(10-10) trigonal Ni2Al3 surface in P-3m1, D513 structure, 17.3 Å slab, cut between atomic planes 1.16 Å apart, with Al outermost on one side and Ni and Al on the other, reconstructed in a cell of 6.30 × 6.30 Å at 101°, on the side cut with Ni and Al outermost, for the Ni atom 0.08 Å below the outermost atom
functional: r2SCAN
partial charge from Bader analysis: -2.15 e
shortest Ni-Al interatomic distance: 2.303 angstrom

(0 0 1) tetragonal SiO2 surface in P42/mnm, rutile-type, 16.0 Å slab, stepped cut in a 5.92 × 5.92 Å cell, Si atom 0.49 Å below the outermost atom
functional: r2SCAN
remark: may depend on the slab's thickness
partial charge from Bader analysis: 3.19 e
shortest Si-O interatomic distance: 1.619 angstrom

(1 1 1) cubic CdS surface in F-43m, 20.4 Å thick slab, stepped cut, 8.31 × 8.31 Å surface cell, γ = 60°, S atom 0.12 Å below the topmost atom on one of the two faces
functional: r2SCAN
remark: may depend on the slab's thickness
partial charge from Bader analysis: -0.93 e
shortest S-Cd interatomic distance: 2.555 angstrom

(10-10) trigonal Pd2Al3 surface in P-3m1, D513 structure, 18.2 Å slab, cut between atomic planes 1.22 Å apart, with Al outermost on one side and Pd and Al on the other, reconstructed in a cell of 5.16 × 8.43 Å, on the side cut with Al outermost, for the Al atom 2.37 Å below the outermost atom
functional: r2SCAN
partial charge from Bader analysis: 1.58 e
shortest Al-Pd interatomic distance: 2.569 angstrom

ZrB2 in P6/mmm, (11-20) surface, AlB2-type structure, 15.8 Å slab, with a stepped cut in a cell of 5.49 × 7.10 Å, on one of the slab's two faces, for the outermost B atom
functional: r2SCAN
partial charge from Bader analysis: -0.40 e
nearest-neighbor B-B distance: 1.6 angstrom